Simulation summary

tetragonal HgHf₅ [No. 123] / LDA / enthalpy of formation -0.08 eV/atom
trigonal Al₂In₂AsP₃ [No. 156] / PBEsol+SOC / enthalpy of formation -0.34 eV/atom
monoclinic SnPb₅Te₆ [No. 12] / LDA (remark: doubtful: it includes the strain energy of another functional's geometry) / enthalpy of formation -0.33 eV/atom
tetragonal AlGaAg₂O₄ [No. 82] / TPSS (remark: doubtful: it includes the strain energy of another functional's geometry) / enthalpy of formation -1.54 eV/atom